Task: estimate the DFT (PBEsol) result for CuPt-ordered Ga0.5Al0.5As (R3m) (+3.6% uniaxial strain along [0001], other dimensions held).
Answer: mean distance to the nearest neighbour 2.483 Å, shortest distance from Ga to its first shell of neighbours 2.486 Å and longest distance from Ga to its first shell of neighbours 2.524 Å

Q: What does DFT (PBEsol) give for a sheet of MoReS4 (+1% uniaxial strain along a shortest lattice vector, other dimensions held)?
A: The work function is 4.49 eV.

Q: What does GW (G₀W₀@PBE) give for moissanite-6H (silicon carbide) (started as P63mc)?
A: The calculated band gap is 2.90 eV.
In the lab, it shows a band gap of 3.03 eV (6H, 0 K, indirect).

Task: estimate the GW (G₀W₀@PBE) result for CdI2-type magnesium iodide (+1.6% biaxial strain in the (0001) plane, other dimensions held).
Answer: calculated smallest direct gap 5.242 eV

Q: What does optB88-vdW give for Pb2TiSnO6 (P4/mmm) (on the lattice of Ba2TiSnO6)?
A: The hole mass (harmonic mean over directions) is 1.473 m_e.

Q: What does PW91 give for SiPdGe (P4/nmm)?
A: The formation energy is 0.07 eV/atom.

Task: estimate the MACE-MPA-0 (machine-learned potential) result for In2Ba3O6 (I4/mmm) (+1.2% uniaxial strain along [001]).
Answer: energy relative to the unstrained cell 0.896 meV/atom and uniaxial stress, positive in tension 1.314 GPa

Task: estimate the revPBE+D3(BJ) result for Bi2Te3 (R-3m) (remark: doubtful: the gap is so narrow that the bands may be inverted).
Answer: hole mass (harmonic mean over directions) 0.046 m_e
As measured, it has a hole mass of 0.2 m_e (300 K).